Simulation summary

intermetallic Co₄CdIn₃ (space group P4/mmm, No. 123) / r²SCAN+rVV10 / ΔHf: 0.28 eV per atom
intermetallic TiAl₆ (space group C2/m, No. 12) / DFT (r2SCAN) / θD from the mean sound velocity: 432.9 K
FeB2 (space group P6/mmm) / LDA+SOC / net spin moment: 0.18 μ_B/atom
ScMnPb (space group Pnma) / hybrid DFT (HSE06) / D(E) averaged from about 0.4 eV below to about 0.4 eV above EF: 0.487 states/eV per atom / max. atomic spin moment ms: 4.237 μ_B